First-principles data

formula  space group  method  range-separation parameter μ [Å⁻¹]
Ca$_2$MgTe$_3$  No. 194  a fit to the RPA's screening (on r²SCAN's bands)  1.18